Simulation summary

Within CCSD(T) with measured sublimation enthalpies, the reaction Rh(cod)Cp(g) + 1/2 CH3OH(g) → Rh(s) + cod(g) + CpH(g) + 1/2 HCHO(g) (cod: 1,5-cyclooctadiene) is found to have a ΔH(298 K) of reaction of 0.83 eV.
Within ωB97M-V with measured sublimation enthalpies, the reaction Mo(PF3)6(g) + 9 H2(g) + 6 NH3(g) → Mo(s) + 3 N2(g) + 6 PH3(g) + 18 HF(g) (remark: this method missed its lab check) is found to have a ΔH(298 K) of reaction of 14.77 eV.
Within ωB97M-V with measured sublimation enthalpies and rev-vdW-DF2's formation energy of the solid, the reaction 5 Ni(EtCp)2(g) + 3 AlI3(g) → Ni5Al3(s) + 10 cyclo[C(CHCH3)CHCHCHCH](g) + 5 H2(g) + 9/2 I2(g) (remark: this method missed its lab check) is found to have a ΔH(298 K) of reaction of 12.50 eV.
the reaction Ru(Me-amd)2(CO)2(g) + 5 CH3CH(CH3)OH(g) → Ru(s) + 5 CH3C(CH3)O(g) + 2 CH2CO(g) + 2 N2(g) + 6 CH4(g) (Me-amd: N,N'-dimethylacetamidinate) was studied in ωB97M-V with measured sublimation enthalpies (remark: this method missed its lab check), where its ΔH(298 K) of reaction equals -0.33 eV.
Within ωB97M-V with measured sublimation enthalpies, the reaction Ir(CH2CHCH2)3(g) + 3/2 chd(g) → Ir(s) + 3/2 C6H6(g) + 3 CH3CHCH2(g) (chd: 1,3-cyclohexadiene) (remark: this method missed its lab check) is found to have a ΔH(298 K) of reaction of -2.44 eV.
the reaction 6 Al(CH3CH(CH2)CH3)3(g) + Ru(C6H6)(chd)(g) → RuAl6(s) + chd(g) + C6H6(g) + 17/2 CH3CH(CH3)CH3(g) + 19/2 CH3C(CH2)CH3(g) + 1/2 H2(g) (chd: 1,3-cyclohexadiene) was studied in ωB97M(2) with measured sublimation enthalpies and rev-vdW-DF2's formation energy of the solid (remark: the same calculation in ωB97M-V missed its lab check), where its ΔH(298 K) of reaction equals -1.09 eV.
the reaction 3 IrCl(CO)3(g) + 13/4 Si2H6(g) → Ir3Si5(s) + 3/2 SiCl2(g) + 9 CO(g) + 39/4 H2(g) was studied in ωB97M(2) with measured sublimation enthalpies and rev-vdW-DF2's formation energy of the solid (remark: the same calculation in ωB97M-V missed its lab check), where its ΔH(298 K) of reaction equals -1.05 eV.
Within ωB97M(2) with measured sublimation enthalpies and rev-vdW-DF2's formation energy of the solid, the reaction 10 Al(CH3)2Cl(g) + TiF4(g) + 7/2 H2(g) → TiAl(s) + 4 Al(CH3)2F(g) + 5 Al(CH3)Cl2(g) + 7 CH4(g) (remark: the same calculation in ωB97M-V missed its lab check) is found to have a ΔH(298 K) of reaction of -4.66 eV.
the reaction 4/3 Al(N(CH3)2)3(g) + 1/2 [RhCl(PF3)2]2(g) → RhAl(s) + 1/3 AlCl3(g) + 2 PF3(g) + 4 CH3NCH2(g) + 2 H2(g) was studied in CCSD(T) with measured sublimation enthalpies and rev-vdW-DF2's formation energy of the solid, where its ΔH(298 K) of reaction equals 3.20 eV.
Within CCSD(T) with measured sublimation enthalpies and rev-vdW-DF2's formation energy of the solid, the reaction Ti(N(CH3)2)2Cl2(g) + 7 AlH3(N(CH3)3)(g) → Al3Ti(s) + 2 AlH2(N(CH3)2)(g) + 2 AlH2Cl(g) + 7 N(CH3)3(g) + 13/2 H2(g) is found to have a ΔH(298 K) of reaction of 3.05 eV.
the reaction 5 Nb(CH3O)5(g) + 3 SiHCl3(g) → Nb5Si3(s) + 25 CO(g) + 69/2 H2(g) + 9 HCl(g) was studied in ωB97M(2) with measured sublimation enthalpies and rev-vdW-DF2's formation energy of the solid (remark: the same calculation in ωB97M-V missed its lab check), where its ΔH(298 K) of reaction equals 40.21 eV.
the reaction Ir(Me-amd)(CO)2(g) + 1/2 [AlI3]2(g) → IrAl(s) + CH3NC(CH3)NCH2(g) + 2 CO(g) + 1/2 H2(g) + 3/2 I2(g) (Me-amd: N,N'-dimethylacetamidinate) was studied in ωB97M-V with measured sublimation enthalpies and rev-vdW-DF2's formation energy of the solid (remark: this method missed its lab check), where its ΔH(298 K) of reaction equals 3.49 eV.
the reaction Co(acac)2(g) + 2 SiH3Cl(g) → CoSi2(s) + 3 C2H2(g) + 4 CO(g) + 6 H2(g) + 2 HCl(g) (acac: acetylacetonate) was studied in ωB97M-V with measured sublimation enthalpies and rev-vdW-DF2's formation energy of the solid (remark: this method missed its lab check), where its ΔH(298 K) of reaction equals 10.66 eV.
the reaction 2 Ru(dmbd)(CO)3(g) + Si3H8(g) → Ru2Si3(s) + 6 C2H2(g) + 6 CO(g) + 8 H2(g) (dmbd: 2,3-dimethylbutadiene) was studied in ωB97M(2) with measured sublimation enthalpies and rev-vdW-DF2's formation energy of the solid (remark: the same calculation in ωB97M-V missed its lab check), where its ΔH(298 K) of reaction equals 14.42 eV.
the reaction 3 Rh(acac)3(g) + 2 Si2H6(g) → Rh3Si4(s) + 9 CH3CCH(g) + 9 CH2CO(g) + 3/2 H2(g) + 9 H2O(g) (acac: acetylacetonate) was studied in ωB97M(2) with measured sublimation enthalpies and rev-vdW-DF2's formation energy of the solid (remark: the same calculation in ωB97M-V missed its lab check), where its ΔH(298 K) of reaction equals 18.71 eV.
the reaction 5 Ta(CH3)3Cl2(g) + 32 SiHCl3(g) → Ta5Si3(s) + 15 SiCl3CH3(g) + 14 SiCl4(g) + 27/2 H2(g) + 5 HCl(g) was studied in ωB97M-V with measured sublimation enthalpies and rev-vdW-DF2's formation energy of the solid (remark: this method missed its lab check), where its ΔH(298 K) of reaction equals -15.10 eV.
the reaction TiBr4(g) + 2 SiHCl3(g) + 2 H2(g) → TiSi(s) + SiCl4(g) + 4 HBr(g) + 2 HCl(g) was studied in ωB97M(2) with measured sublimation enthalpies and rev-vdW-DF2's formation energy of the solid (remark: the same calculation in ωB97M-V missed its lab check), where its ΔH(298 K) of reaction equals 4.29 eV.
Within ωB97M(2) with measured sublimation enthalpies and rev-vdW-DF2's formation energy of the solid, the reaction CoCp(CO)2(g) + 2 SiHCl3(g) + 1/2 H2(g) → CoSi(s) + SiCl4(g) + CpH(g) + 2 CO(g) + 2 HCl(g) (remark: the same calculation in ωB97M-V missed its lab check) is found to have a ΔH(298 K) of reaction of 3.22 eV.
the reaction 2 Ni(CH2CHCH2)Cp(g) + SiHCl3(g) + 3/5 H2(g) → Ni2Si(s) + 16/5 CpH(g) + 3 HCl(g) was studied in ωB97M-V with measured sublimation enthalpies and rev-vdW-DF2's formation energy of the solid (remark: this method missed its lab check), where its ΔH(298 K) of reaction equals -1.14 eV.
the reaction TaCp(CO)4(g) + Si2H6(g) → TaSi2(s) + 5/2 C2H4(g) + 4 CO(g) + 1/2 H2(g) was studied in ωB97M-V with measured sublimation enthalpies and rev-vdW-DF2's formation energy of the solid (remark: this method missed its lab check), where its ΔH(298 K) of reaction equals 0.07 eV.
Within ωB97M-V with measured sublimation enthalpies and rev-vdW-DF2's formation energy of the solid, the reaction Cu(hfac)2(g) + 6 Al(CH3)2Cl(g) → CuAl(s) + 2 Al(hfac)(CH3)2(g) + 3 Al(CH3)Cl2(g) + 5 CH3(g) (hfac: hexafluoroacetylacetonate) (remark: this method missed its lab check) is found to have a ΔH(298 K) of reaction of 4.09 eV.
Within ωB97M-V with measured sublimation enthalpies and rev-vdW-DF2's formation energy of the solid, the reaction NiCp2(g) + 3 SiH2I2(g) → NiSi2(s) + SiI2(g) + 5 C2H2(g) + 2 H2(g) + 2 HI(g) + 2 I(g) (remark: this method missed its lab check) is found to have a ΔH(298 K) of reaction of 13.45 eV.
Within ωB97M-V with measured sublimation enthalpies and rev-vdW-DF2's formation energy of the solid, the reaction Mo(PF3)6(g) + 2 SiHCl3(g) + 2 H2(g) → MoSi2(s) + 6 PF3(g) + 6 HCl(g) (remark: this method missed its lab check) is found to have a ΔH(298 K) of reaction of 5.39 eV.
the reaction 5 MoI4(g) + 38/3 SiH3Cl(g) → Mo5Si3(s) + 20/3 SiClI3(g) + 3 SiCl2(g) + 19 H2(g) was studied in ωB97M(2) with measured sublimation enthalpies and rev-vdW-DF2's formation energy of the solid (remark: the same calculation in ωB97M-V missed its lab check), where its ΔH(298 K) of reaction equals -10.36 eV.